Computed values

With LAK on r2SCAN geometries, we obtain for an O atom (bonded to 1 In, 1 Ga and 1 Zn; 3.52 Å from the defect) at interstitial H (charge -1; as a hydroxyl; nearest metals In at 2.5 Å, Zn at 2.6 Å, In at 2.6 Å, Ga at 2.8 Å and Zn at 2.8 Å) in InGaZnO4 (amorphous, quench rate = 3 K/ps) (remark: such values missed their lab check; a learned potential made the glass; it may ionize in a larger cell; metals trap two of the electrons, and in HSE06 such forms are almost never as stable as charge +1) a NQCC C_Q for ¹⁷O of -2.20 MHz.